First-principles data

optB88-vdW predicts that GeSi4C5 (I-4m2) (remark: doubtful) has a m_e* of 0.30 m_0.